Calculated properties

| compound | symmetry | functional | maximum longitudinal piezoelectric modulus e [C m⁻²] | maximum longitudinal piezoelectric strain coefficient [pC/N] | maximum piezoelectric strain constant in shear [pC/N] | magnitude of the piezoelectric charge constant under hydrostatic pressure [pC/N] | maximum longitudinal piezoelectric voltage coefficient g33* [mV m/N] | maximum k_t² [%] |
|---|---|---|---|---|---|---|---|---|
| strontium orthogermanate | No. 33 | DFT-r2SCAN | 0.18 | 2.3 | 5.6 | 0.4 | 21.1 | 0.2 |
| AgIn5Se8 | P-42m | r2SCAN+rVV10 and r2SCAN | 0.30 | 6.8 | 12.8 | 0.0 | 66.8 | 1.4 |